Relaxed structures from a DFT study of these cases:
- an N vacancy with added H near the interface of Si3N4 on Si(001)
- an N vacancy near the interface of Si3N4 on Si(001)

They can include metastable forms and reference structures, such as a clean host or a free molecule. Learned potentials proposed many of the starting structures, and made any amorphous part.

A periodic cell (H19N71Si163, charge +2), relaxed in r2SCAN:
253
Lattice="11.5491 0 0 0 11.5491 0 0.5542 0.4135 28.1478" pbc="T T T"
N 6.844 3.535 0.006
N 11.379 5.03 0.064
Si 6.595 8.959 0.077
N 6.572 10.649 0.128
H 0.083 5.993 0.253
N 4.027 3.959 0.463
N 4.168 0.24 0.58
Si 9.723 0.459 0.814
Si 9.918 4.54 0.968
Si 9.737 8.465 0.98
Si 2.463 3.481 1.135
Si 5.635 3.805 1.207
Si 2.55 11.538 1.23
Si 2.817 7.732 1.321
Si 5.654 11.422 1.425
Si 5.216 7.832 1.546
Si 9.969 2.367 2.224
Si 2.119 5.672 2.34
Si 9.764 6.374 2.369
Si 5.884 5.804 2.511
Si 9.634 10.201 2.49
Si 5.992 1.926 2.578
Si 2.165 9.646 2.565
Si 2.261 1.818 2.694
Si 5.718 9.675 2.933
Si 8.034 2.158 3.727
Si 0.178 6.043 3.697
Si 0.201 2.141 3.791
Si 7.87 6.04 3.773
Si 0.103 9.876 3.767
Si 3.962 5.764 3.888
Si 7.825 9.839 3.957
Si 4.139 1.926 4.051
Si 3.835 9.727 4.218
Si 0.179 4.097 5.112
Si 7.924 4.069 5.12
Si 0.162 7.913 5.135
Si 0.163 0.214 5.194
Si 7.888 0.261 5.226
Si 7.847 7.874 5.244
Si 4.039 3.917 5.303
Si 3.944 7.691 5.323
Si 3.998 0.114 5.491
Si 9.824 4.038 6.515
Si 9.806 7.838 6.547
Si 9.805 0.162 6.596
Si 2.055 4.011 6.568
Si 6.013 4.014 6.564
Si 2.01 7.825 6.613
Si 5.928 7.824 6.609
Si 2.006 0.185 6.69
Si 6.006 0.17 6.685
Si 9.803 2.128 7.915
Si 9.808 5.927 7.929
Si 9.801 9.746 7.94
Si 2.027 2.132 7.993
Si 5.968 2.127 7.985
Si 2.042 5.91 7.963
Si 5.961 5.91 7.966
Si 2.051 9.745 7.972
Si 5.967 9.744 7.986
Si 3.998 2.127 9.3
Si 7.905 2.119 9.319
Si 3.997 5.931 9.288
Si 7.89 5.916 9.309
Si 11.696 5.901 9.339
Si 4 9.746 9.302
Si 7.896 9.714 9.343
Si 11.698 9.717 9.35
Si 11.67 2.12 9.354
Si 7.904 0.157 10.615
Si 3.992 11.7 10.595
Si 11.69 11.691 10.63
Si 3.99 4.043 10.683
Si 7.885 4.031 10.716
Si 11.694 4.028 10.748
Si 3.996 7.82 10.698
Si 7.873 7.785 10.731
Si 11.702 7.787 10.743
Si 5.942 11.686 11.893
Si 5.918 4.045 12.032
Si 9.805 11.65 12.017
Si 2.071 11.714 11.958
Si 2.092 4.047 12.09
Si 9.789 4.034 12.123
Si 2.089 7.8 12.112
Si 5.915 7.786 12.075
Si 9.782 7.75 12.12
Si 5.909 2.046 13.237
Si 9.81 2.043 13.347
Si 2.114 2.071 13.345
Si 2.033 9.815 13.33
Si 5.973 9.8 13.281
Si 9.762 9.717 13.38
Si 5.889 5.884 13.536
Si 2.104 5.896 13.588
Si 9.779 5.884 13.616
Si 7.815 1.939 14.539
Si 4.023 9.905 14.543
Si 11.768 2.048 14.713
Si 4.052 2.056 14.676
Si 7.835 9.677 14.723
Si 11.673 9.753 14.729
Si 7.785 5.827 14.945
Si 4.014 5.887 15.043
Si 11.743 5.923 15.008
Si 7.765 3.691 16.034
Si 4.058 8.133 15.991
Si 7.826 11.655 15.976
Si 4.033 11.717 16.052
Si 11.613 11.692 16.056
Si 7.74 7.822 16.232
Si 11.642 3.88 16.278
Si 11.775 7.961 16.273
Si 4.065 3.724 16.361
H 9.613 9.823 17.136
Si 9.656 0.669 17.336
Si 9.633 3.126 17.288
Si 2.042 11.657 17.314
Si 1.996 3.051 17.35
Si 9.716 8.341 17.381
Si 2.275 8.57 17.41
Si 5.982 11.597 17.412
Si 5.816 8.414 17.505
Si 6.079 3.127 17.621
N 5.998 10.03 18.237
N 1.835 1.603 18.339
N 2.136 10.174 18.254
N 6.176 1.477 18.468
N 2.618 7.36 18.616
N 5.476 7.195 18.715
N 9.436 4.004 18.822
H 6.216 6.508 18.817
N 6.391 4.268 18.937
H 6.782 10.009 18.901
H 11.546 7.569 19.236
Si 10.864 4.937 19.318
Si 3.99 6.691 19.408
N 3.708 4.932 19.465
Si 10.038 11.328 19.515
N 11.183 10.025 19.578
Si 7.946 4.066 19.672
Si 9.871 8.835 19.669
Si 1.369 7.412 19.777
Si 1.309 10.207 19.798
Si 1.047 1.56 19.932
H 10.307 1.991 19.907
N 10.906 1.183 20.057
Si 6.307 1.643 20.222
Si 5.143 4.215 20.192
N 8.844 10.241 20.251
N 1.035 3.252 20.458
Si 2.308 4.558 20.473
N 7.677 2.617 20.646
N 4.971 2.621 20.721
N 1.495 6.024 20.665
N 1.77 8.836 20.668
N 1.709 11.641 20.748
H 4.098 10.464 20.807
N 9.254 7.827 20.983
H 6.226 8.728 20.956
N 8.217 5.084 21.059
N 3.983 7.168 21.144
N 10.751 5.133 21.17
H 0.715 5.918 21.321
N 5.877 0.501 21.521
H 6.438 5.706 21.484
N 5.609 5.132 21.566
Si 8.396 9.281 21.643
Si 9.425 6.193 21.666
Si 3.108 8.526 21.667
N 6.656 9.213 21.742
Si 11.302 3.577 21.813
N 3.943 10.208 21.793
Si 8.303 3.594 21.942
N 3.101 4.382 21.962
Si 4.869 1.784 22.226
N 9.846 2.823 22.226
Si 4.188 5.764 22.239
Si 5.761 10.538 22.345
Si 2.599 11.506 22.269
N 3.177 1.549 22.475
H 11.608 8.851 22.503
H 11.046 11.571 22.793
Si 2.51 3.097 22.924
N 11.357 8.018 23.026
N 0.801 3.077 23.089
N 2.523 8.211 23.16
N 8.991 9.555 23.264
N 9.273 6.455 23.403
N 8.06 3.808 23.646
N 8.254 0.961 23.812
N 5.464 2.067 23.839
Si 9.184 2.419 23.791
Si 9.86 8.097 23.835
N 2.108 10.853 23.825
N 10.909 11.541 23.801
N 4.214 5.992 23.939
Si 1.187 7.503 23.875
N 1.401 5.849 24.019
N 6.077 10.836 24.021
Si 9.249 11.099 24.189
H 0.602 5.37 24.43
H 4.436 7.916 24.371
Si 6.63 0.92 24.457
N 3.043 3.539 24.456
Si 8.403 5.324 24.466
Si 2.7 9.293 24.461
N 4.354 8.861 24.736
Si 12.003 2.795 24.758
Si 2.822 5.242 24.768
Si 0.795 11.574 24.789
N 7.049 6.289 24.877
N 10.312 2.542 24.987
Si 5.496 5.661 25.029
Si 4.468 2.817 25.107
N 1.429 8.438 25.346
Si 5.625 9.78 25.344
N 1.296 1.528 25.489
N 10.127 8.408 25.555
N 11.966 4.135 25.826
N 5.226 4.169 25.803
N 8.822 10.854 25.853
N 9.118 4.875 25.988
N 11.906 10.726 26.149
N 6.604 1.03 26.192
Si 10.332 3.733 26.198
N 3.934 1.73 26.316
N 7.014 8.847 26.272
Si 11.679 9.044 26.279
Si 6.794 7.081 26.441
Si 8.842 9.238 26.357
N 2.804 5.403 26.495
N 4.776 10.604 26.536
N 5.208 6.55 26.57
Si 2.304 1.74 26.923
Si 8.025 0.404 27.046
Si 5.058 0.656 27.017
Si 1.406 4.599 27.131
Si 4.433 5.109 27.085
H 4.128 10.038 27.069
H 10.322 3.232 27.569
Si 8.588 5.068 27.666
N 7.824 6.585 27.671
Si 12.009 11.089 27.837
N 9.064 1.344 27.897
N 2.054 3.206 27.901
H 3 8.329 28.034
N 11.622 9.256 28.034
N 2.044 11.905 27.976
H 7.739 2.981 28.11
H 8.415 7.306 28.071
N 8.868 9.011 28.062

A periodic cell (H19N71Si163, charge +2), relaxed in r2SCAN:
253
Lattice="11.5491 0 0 0 11.5491 0 0.5542 0.4135 28.1478" pbc="T T T"
N 6.865 3.537 0.019
N 11.399 5.017 0.089
Si 6.57 8.959 0.05
N 6.557 10.649 0.123
H 0.1 5.984 0.262
N 4.039 3.942 0.484
N 4.16 0.22 0.579
Si 9.722 0.451 0.814
Si 9.923 4.543 0.97
Si 9.723 8.47 0.971
Si 2.478 3.457 1.145
Si 5.651 3.801 1.214
Si 2.546 11.522 1.228
Si 2.812 7.722 1.32
Si 5.647 11.415 1.421
Si 5.21 7.832 1.539
Si 9.968 2.365 2.224
Si 2.123 5.661 2.341
Si 9.762 6.382 2.369
Si 5.886 5.808 2.507
Si 9.632 10.197 2.495
Si 5.995 1.919 2.578
Si 2.16 9.634 2.568
Si 2.264 1.802 2.704
Si 5.715 9.671 2.931
Si 8.035 2.156 3.726
Si 0.18 6.044 3.692
Si 0.202 2.14 3.789
Si 7.871 6.045 3.769
Si 0.1 9.875 3.766
Si 3.965 5.766 3.885
Si 7.82 9.841 3.955
Si 4.145 1.925 4.053
Si 3.834 9.729 4.216
Si 0.178 4.102 5.107
Si 7.922 4.074 5.116
Si 0.161 7.915 5.134
Si 0.162 0.215 5.191
Si 7.888 0.264 5.225
Si 7.847 7.879 5.242
Si 4.04 3.921 5.301
Si 3.946 7.693 5.319
Si 4 0.114 5.492
Si 9.824 4.045 6.51
Si 9.804 7.845 6.544
Si 9.805 0.167 6.593
Si 2.056 4.019 6.563
Si 6.015 4.022 6.562
Si 2.012 7.832 6.607
Si 5.929 7.829 6.603
Si 2.006 0.192 6.686
Si 6.008 0.175 6.683
Si 9.803 2.136 7.908
Si 9.807 5.935 7.925
Si 9.802 9.755 7.936
Si 2.026 2.14 7.985
Si 5.966 2.135 7.979
Si 2.042 5.919 7.958
Si 5.961 5.921 7.964
Si 2.053 9.754 7.965
Si 5.969 9.75 7.981
Si 3.996 2.14 9.292
Si 7.905 2.13 9.309
Si 11.67 2.132 9.346
Si 3.996 5.945 9.283
Si 7.892 5.93 9.306
Si 11.696 5.914 9.333
Si 7.895 9.722 9.336
Si 11.701 9.726 9.342
Si 4.002 9.757 9.294
Si 3.991 0.165 10.583
Si 7.897 0.169 10.602
Si 11.689 11.702 10.618
Si 7.88 4.042 10.705
Si 11.692 4.042 10.736
Si 3.986 4.057 10.674
Si 3.998 7.837 10.693
Si 7.884 7.801 10.73
Si 11.708 7.801 10.737
Si 2.071 0.178 11.943
Si 5.937 11.709 11.886
Si 5.914 4.061 12.021
Si 9.798 11.656 11.994
Si 9.785 4.05 12.105
Si 2.089 4.067 12.078
Si 2.091 7.82 12.109
Si 5.923 7.806 12.062
Si 9.797 7.772 12.124
Si 5.9 2.069 13.239
Si 2.111 2.087 13.325
Si 9.796 2.05 13.308
Si 2.036 9.84 13.329
Si 5.983 9.821 13.265
Si 9.773 9.745 13.385
Si 5.9 5.905 13.516
Si 2.107 5.915 13.578
Si 9.782 5.896 13.605
Si 7.818 1.966 14.526
Si 4.034 9.922 14.526
Si 4.033 2.08 14.676
Si 11.745 2.053 14.655
Si 7.837 9.698 14.713
Si 11.684 9.8 14.747
Si 7.789 5.853 14.932
Si 4.029 5.917 15.015
Si 11.748 5.94 15
Si 7.795 3.721 16.021
Si 4.049 8.149 15.969
Si 4.058 11.731 16.038
Si 7.835 11.682 15.957
Si 11.607 11.761 16.083
Si 11.658 3.848 16.202
Si 7.714 7.845 16.222
Si 4.114 3.775 16.34
Si 11.747 7.986 16.26
H 9.588 9.867 17.097
Si 9.64 0.727 17.339
Si 9.667 3.183 17.283
Si 2.069 11.619 17.286
Si 2.052 3.252 17.365
Si 9.68 8.391 17.365
Si 2.264 8.557 17.385
Si 6.009 11.618 17.408
Si 5.786 8.431 17.499
Si 6.123 3.152 17.614
N 5.992 10.049 18.21
N 2.149 10.161 18.245
N 2.068 1.657 18.445
N 6.21 1.499 18.454
N 2.55 7.268 18.52
N 5.409 7.214 18.689
H 3.03 1.661 18.825
N 9.502 4.086 18.807
N 6.411 4.295 18.923
H 6.217 6.699 19.022
H 6.692 10.016 18.959
H 11.369 7.43 19.069
Si 10.992 4.868 19.407
Si 3.943 6.651 19.388
N 3.681 4.891 19.468
N 11.179 10.053 19.51
Si 10.043 11.358 19.497
Si 1.195 7.285 19.593
Si 7.985 4.128 19.653
Si 9.852 8.883 19.662
Si 1.308 10.165 19.802
H 10.349 2.039 19.898
N 10.942 1.22 20.002
Si 1.064 1.566 20.075
Si 6.361 1.662 20.227
Si 5.144 4.193 20.168
N 8.858 10.294 20.261
N 1.025 3.303 20.505
N 7.717 2.675 20.61
Si 2.283 4.672 20.569
N 1.624 8.706 20.554
N 4.963 2.592 20.668
N 1.617 6.236 20.83
N 1.714 11.608 20.766
H 4.025 10.215 20.908
N 8.261 5.132 21.044
N 9.258 7.869 20.97
N 4.056 7.07 21.148
H 6.142 8.634 21.102
N 10.8 5.17 21.168
N 6.012 0.568 21.548
H 6.503 5.612 21.477
Si 2.516 7.661 21.542
N 5.676 5.032 21.577
Si 8.369 9.314 21.639
Si 9.471 6.239 21.66
N 6.645 9.258 21.727
Si 8.328 3.636 21.928
Si 11.323 3.646 21.873
N 4.013 10.39 21.914
N 3.123 4.383 22.003
Si 4.888 1.781 22.209
N 9.866 2.86 22.229
Si 4.286 5.696 22.262
Si 5.718 10.582 22.325
Si 2.692 11.466 22.275
N 3.18 1.564 22.465
H 11.61 8.822 22.564
H 11.06 11.498 22.797
Si 2.525 3.087 22.955
N 0.812 3.085 23.124
N 11.308 7.993 23.064
N 2.413 8.051 23.122
N 8.973 9.575 23.264
N 9.246 6.472 23.395
N 8.062 3.825 23.632
N 8.257 0.975 23.816
N 5.465 2.076 23.837
Si 9.179 2.43 23.783
Si 9.816 8.113 23.846
N 2.091 10.813 23.802
N 10.908 11.535 23.801
N 4.242 5.957 23.954
Si 1.095 7.434 23.96
N 6.076 10.849 24.021
N 1.355 5.793 24.114
H 4.465 7.92 24.248
Si 9.243 11.111 24.19
Si 2.685 9.23 24.321
Si 6.626 0.916 24.45
N 3.051 3.528 24.489
Si 8.401 5.335 24.459
H 0.608 5.284 24.587
N 4.328 8.833 24.672
Si 11.999 2.766 24.781
Si 2.831 5.229 24.786
Si 0.806 11.542 24.777
N 7.05 6.29 24.894
N 10.303 2.533 24.989
Si 4.48 2.805 25.12
Si 5.507 5.644 25.061
N 1.42 8.439 25.34
Si 5.58 9.775 25.295
N 1.306 1.499 25.485
N 10.106 8.409 25.564
N 5.242 4.15 25.832
N 11.958 4.08 25.883
N 8.819 10.862 25.858
N 9.122 4.88 25.982
N 6.597 1.027 26.193
Si 10.311 3.712 26.207
N 11.891 10.725 26.15
N 3.938 1.709 26.32
N 7.002 8.848 26.275
Si 11.674 9.045 26.274
Si 8.829 9.246 26.359
N 2.812 5.383 26.519
Si 6.794 7.085 26.453
N 4.766 10.573 26.529
N 5.214 6.535 26.598
Si 2.311 1.719 26.92
Si 8.015 0.404 27.043
Si 5.057 0.625 27.01
H 4.066 10.026 27.014
Si 4.441 5.091 27.105
Si 1.418 4.574 27.157
H 10.24 3.219 27.579
Si 8.598 5.076 27.662
N 7.83 6.588 27.681
Si 12.004 11.08 27.832
N 9.05 1.332 27.916
N 2.07 3.181 27.92
H 2.987 8.318 28.037
N 11.614 9.252 28.035
N 2.039 11.89 27.981
H 7.753 2.98 28.113
H 8.422 7.312 28.075
N 8.852 9.021 28.067

A periodic cell (H19N71Si163, charge +1, net moment 1 μB), relaxed in r2SCAN:
253
Lattice="11.5491 0 0 0 11.5491 0 0.5542 0.4135 28.1478" pbc="T T T"
N 6.832 3.523 0.017
Si 6.54 8.949 0.043
N 11.375 5.008 0.072
N 6.528 10.638 0.104
H 0.078 5.974 0.244
N 4.016 3.933 0.463
N 4.139 0.214 0.554
Si 9.696 0.448 0.79
Si 9.91 4.536 0.984
Si 9.707 8.456 0.96
Si 2.459 3.452 1.144
Si 5.622 3.796 1.214
Si 2.532 11.515 1.226
Si 2.811 7.721 1.339
Si 5.628 11.416 1.403
Si 5.206 7.83 1.556
Si 9.962 2.353 2.223
Si 2.123 5.66 2.357
Si 9.766 6.376 2.375
Si 5.884 5.803 2.516
Si 9.632 10.194 2.48
Si 5.984 1.915 2.578
Si 2.165 9.638 2.582
Si 2.263 1.796 2.706
Si 5.72 9.683 2.929
Si 8.032 2.155 3.733
Si 0.183 6.053 3.71
Si 0.201 2.141 3.796
Si 7.875 6.044 3.784
Si 0.102 9.881 3.774
Si 3.971 5.768 3.903
Si 7.83 9.845 3.959
Si 4.145 1.926 4.063
Si 3.849 9.735 4.228
Si 0.195 4.104 5.12
Si 7.942 4.072 5.132
Si 0.177 0.219 5.207
Si 7.907 0.265 5.241
Si 0.178 7.924 5.152
Si 4.063 3.922 5.318
Si 3.968 7.702 5.335
Si 7.865 7.884 5.255
Si 4.022 0.119 5.509
Si 9.847 4.055 6.532
Si 9.827 0.178 6.619
Si 2.079 4.027 6.578
Si 6.039 4.025 6.587
Si 2.037 7.846 6.626
Si 5.952 7.84 6.627
Si 9.826 7.859 6.569
Si 2.029 0.199 6.704
Si 6.032 0.183 6.71
Si 9.845 2.15 7.938
Si 6.01 2.142 8.016
Si 2.066 2.15 8.005
Si 2.08 5.931 7.973
Si 5.999 5.93 7.987
Si 9.842 5.947 7.953
Si 2.092 9.764 7.993
Si 6.006 9.758 8.014
Si 9.837 9.767 7.973
Si 4.033 2.151 9.323
Si 7.956 2.15 9.35
Si 7.928 5.948 9.341
Si 4.034 5.956 9.307
Si 4.042 9.773 9.333
Si 11.721 2.15 9.378
Si 0.195 5.932 9.358
Si 0.199 9.743 9.379
Si 7.933 9.744 9.381
Si 4.046 0.183 10.629
Si 0.215 0.173 10.659
Si 7.969 0.192 10.653
Si 4.03 4.072 10.706
Si 4.047 7.843 10.726
Si 7.937 4.068 10.751
Si 11.759 4.065 10.77
Si 0.221 7.814 10.775
Si 7.931 7.815 10.777
Si 6.002 0.219 11.925
Si 2.138 0.202 12.011
Si 9.883 11.689 12.044
Si 2.15 4.086 12.136
Si 5.957 4.086 12.054
Si 9.859 4.081 12.141
Si 5.963 7.827 12.113
Si 2.157 7.825 12.162
Si 9.861 7.78 12.16
Si 5.938 2.119 13.307
Si 6.047 9.871 13.28
Si 2.182 2.113 13.4
Si 9.91 2.09 13.352
Si 2.122 9.842 13.385
Si 9.88 9.751 13.418
Si 5.94 5.912 13.569
Si 2.187 5.93 13.659
Si 9.885 5.918 13.664
Si 7.905 2.022 14.521
Si 4.126 10.015 14.578
Si 11.826 2.09 14.745
Si 7.922 9.732 14.698
Si 4.088 2.17 14.788
Si 11.784 9.76 14.816
Si 7.863 5.849 14.935
Si 0.297 5.908 15.11
Si 4.1 5.924 15.135
Si 7.888 11.727 15.916
Si 4.232 8.222 15.983
Si 4.064 0.269 16.138
Si 7.922 3.741 16.059
Si 11.694 11.732 16.089
Si 7.831 7.862 16.17
Si 0.326 3.83 16.361
Si 0.375 7.941 16.412
Si 4.115 3.778 16.554
H 9.666 9.763 17.186
Si 9.699 0.685 17.296
Si 9.812 3.148 17.299
Si 9.784 8.272 17.369
Si 2.505 8.749 17.42
Si 6.077 11.716 17.385
Si 2.058 11.784 17.442
Si 6.003 8.557 17.517
Si 6.233 3.215 17.63
Si 2.12 3.287 17.974
N 6.141 10.168 18.198
N 2.156 10.256 18.313
N 6.318 1.56 18.456
N 2.982 7.501 18.523
N 1.734 1.607 18.572
H 11.772 5.266 18.702
N 9.622 3.951 18.891
N 6.658 4.333 18.933
N 5.816 7.488 18.879
H 6.861 10.149 18.93
H 6.562 6.804 18.968
Si 1.394 7.301 19.233
N 4.207 5.181 19.364
Si 4.315 6.9 19.441
Si 9.892 11.196 19.423
N 11.095 9.946 19.467
Si 8.138 4.051 19.715
Si 11.018 4.51 19.703
Si 9.804 8.743 19.652
Si 1.21 10.107 19.797
Si 0.75 1.329 20.014
Si 2.696 4.79 20.074
N 10.637 0.95 20.225
Si 6.385 1.684 20.213
Si 5.433 4.319 20.194
N 8.727 10.115 20.151
H 10.015 1.749 20.303
H 1.372 3.458 20.435
N 1.529 8.607 20.439
N 0.423 3.061 20.471
N 1.73 6.163 20.465
N 7.764 2.623 20.673
N 5.077 2.727 20.673
N 1.518 11.504 20.831
H 6.148 8.759 20.922
H 3.96 10.231 20.854
N 9.223 7.789 21.003
N 8.339 5.061 21.107
N 4.076 7.149 21.189
N 10.864 5.151 21.303
Si 2.442 7.585 21.415
N 5.947 0.565 21.485
Si 8.304 9.247 21.617
N 5.776 5.118 21.693
H 6.513 5.811 21.668
Si 9.492 6.205 21.728
N 6.581 9.234 21.715
N 3.105 4.394 21.761
N 3.95 10.404 21.86
Si 8.253 3.605 22.021
Si 11.2 3.587 22.029
Si 4.861 1.807 22.134
Si 4.268 5.717 22.218
Si 2.624 11.475 22.216
N 3.137 1.593 22.312
N 9.776 2.812 22.345
Si 5.656 10.577 22.277
H 11.523 8.742 22.471
Si 2.519 3.133 22.808
H 11.009 11.515 22.785
N 11.232 7.941 23.02
N 2.316 8.032 23.003
N 0.814 3.054 23.117
N 8.921 9.545 23.242
N 9.221 6.429 23.448
N 7.984 3.791 23.726
N 8.206 0.942 23.834
N 5.411 2.036 23.793
Si 9.766 8.09 23.846
N 2.072 10.822 23.768
N 10.871 11.509 23.794
Si 9.105 2.4 23.879
N 4.185 5.954 23.918
Si 1.041 7.411 23.896
N 6.02 10.825 23.98
N 1.318 5.771 24.062
H 4.419 7.902 24.182
Si 2.633 9.209 24.214
Si 9.206 11.079 24.178
Si 6.565 0.881 24.426
N 3.054 3.538 24.355
Si 8.361 5.309 24.51
H 0.576 5.269 24.551
N 4.268 8.815 24.603
Si 2.792 5.215 24.743
Si 11.994 2.744 24.779
Si 0.785 11.526 24.753
N 7.011 6.278 24.901
N 10.291 2.507 25.026
Si 5.46 5.641 25.027
Si 4.442 2.794 25.059
N 1.375 8.426 25.262
Si 5.514 9.756 25.252
N 1.293 1.481 25.479
N 10.077 8.4 25.552
N 5.202 4.137 25.787
N 8.79 10.837 25.849
N 11.95 4.072 25.86
N 9.11 4.859 26.017
N 11.886 10.707 26.13
N 6.555 1.002 26.167
Si 10.312 3.699 26.231
Si 11.655 9.03 26.241
N 3.905 1.718 26.29
N 6.96 8.83 26.269
Si 8.796 9.224 26.355
N 2.784 5.342 26.477
Si 6.745 7.069 26.454
N 4.711 10.563 26.49
N 5.161 6.522 26.574
Si 2.288 1.706 26.918
Si 5.016 0.616 26.981
H 3.996 10.029 26.966
Si 7.981 11.938 27.022
Si 1.397 4.559 27.146
Si 4.412 5.062 27.075
H 10.296 3.228 27.612
Si 8.571 5.066 27.687
N 7.785 6.571 27.681
Si 11.983 11.065 27.813
N 9.019 1.326 27.889
N 2.043 3.17 27.919
N 11.59 9.235 28.007
N 2.02 11.877 27.978
H 7.725 2.968 28.116
H 8.364 7.302 28.082
H 2.982 8.317 28.056
N 8.823 9.001 28.062
